- stibnite Sb2S3 [Pnma], Pd on Sb's site, on the 4c site with 5 S neighbours at a mean 2.70 Å: HSE06 hybrid DFT distance from the Pd atom to its nearest neighbour, S (charge +1) 2.26 Å, displacement of the Pd atom from the lattice site (charge +1) 0.36 Å, distance from the Pd atom to its nearest neighbour, S (charge 0) 2.38 Å, displacement of the Pd atom from the lattice site (charge 0) 0.35 Å, distance from the Pd atom to its nearest neighbour, S (charge -1) 2.38 Å, displacement of the Pd atom from the lattice site (charge -1) 0.19 Å